DFT results

According to HSE06@PBE, cubic perovskite cesium cadmium fluoride has a calculated band gap of 5.26 eV.

According to PBEsol, Ag<sub>3</sub>Au<sub>3</sub>In<sub>2</sub> (No. 25) has a calculated band gap of 0.00 eV.